Computed values

Crystal, Space group, System, Functional, Remark, net magnetic moment μ [μB/atom], observed
Fe2MnSi, Fm-3m, uniaxial strain ε = +2% along [111], DFT (r2SCAN), -, 0.75, "unstrained Fe2MnSi (L2_1, Fm-3m): saturation moment per atom 0.44 μB"
K2Co2F7, C2, -, PBE+U, -, 0.27, -
Ga3PbCo3Mn, R3, "+2% (0001) biaxial strain, out-of-plane dimension fixed", DFT (PBEsol), -, 0.64, -
CoFe2O4 (cobalt ferrite), Fd-3m, "+1.5% (001) biaxial strain, out-of-plane dimension fixed", DFT (PBEsol), -, 0.71, "unstrained CoFe2O4 (spinel, Fd-3m): saturation moment per atom 0.529 μB"
VInSe4, P2_1/c, uniaxial strain ε = -1% along [010], DFT (PBEsol), -, 0.24, -
YCoNb2O8, P2/c, -, DFT (r2SCAN), -, 0.00, -
GaFe3Zr2, P6_3/mmc, under biaxial strain of +1.6% in the (10-10) plane, DFT (PBEsol), -, 0.60, -
RhNiCu, I4mm, -1% biaxial strain in the (001) plane, DFT (PBE), -, 0.43, -
Al9Gd3Ba2, R3m, -, PBE+U, -, 1.59, -
FeNiB, Fmmm, -, RPBE, -, 0.65, -
CoNi, R-3m, -, DFT-LDA, -, 1.14, "Co0.5Ni0.5 (alloy, fcc, Fm-3m): saturation moment per atom 1.173 μB (298 K)"
B2 CoFe, Pm-3m, "-3.6% biaxial strain in the (001) plane, other dimensions held", DFT (PBEsol), -, 2.15, unstrained CoFe (Pm-3m): saturation moment per atom 2.42 μB (ordered alloy)
CuCrO2 (cuprous chromite), C2/m, lattice fixed to that of PdCrO2, AM05, -, 0.00, -
MoNbSe3Te, P3m1, -, PBE+D3(BJ), -, 0.04, -
SnZn5LaEu, Cmcm, -, PBE+U, -, 0.00, -
Mn2YLaO6, P-3m1, -, hybrid DFT (HSE06), -, 0.80, -
Mn2BaSb2, I4/mmm, lattice fixed to that of BaMn2As2, hybrid DFT (HSE06), -, 0.00, -
Au3MnB2C2, P-6m2, lattice fixed to that of MnRh3B2C2, DFT (PBE), -, 0.16, -
CoHfSi, F-43m, -, revTPSS, -, 0.32, -
VInTe4, P-6m2, -, PBE+D3(BJ), -, 0.24, -
NiMoSi, F-43m, -, DFT (r2SCAN), -, 0.63, -
ZnHgCoCr, P4mm, under 8 GPa, DFT (PBEsol), -, 1.07, -
W2CoFeO8, P2, under biaxial strain of +3% in the (001) plane, DFT (PBE), -, 0.58, -
CrMoSb4, P2, lattice fixed to that of MoCrBi4, DFT (PBEsol), -, 0.00, -
FeGeSi, Fmmm, under biaxial strain of +3% in the (001) plane, TPSS, -, 0.00, -
Ru3Si, Fm-3m, -, DFT (PBE), -, 0.45, -
Ni2CoSi, Fm-3m, -, DFT (PBEsol), -, 0.28, -
NiCo2Rb3F9, R-3m, -, DFT (r2SCAN), -, 0.53, -
Ce2SbBi, R-3m, -, DFT (PBEsol), -, 0.40, -
Cu2Mg3O5, R-3m, -, DFT (PBEsol), -, 0.20, -
Al2RhTi, I4/mmm, -, DFT (PBEsol), -, 0.32, -
VMnBa2Sb4, I-4m2, under biaxial strain of -1.5% in the (001) plane, DFT (PBEsol), not the ground state; doubtful, 0.20, -